* WRe (space group Pm-3m, #221), under 16 GPa: DFT (PBE) lattice constant a 3.103 Å, D_calc 20.57 g/cm³, average nearest-neighbor distance 2.687 Å, average distance from the W site to its 8 nearest neighbors 2.687 Å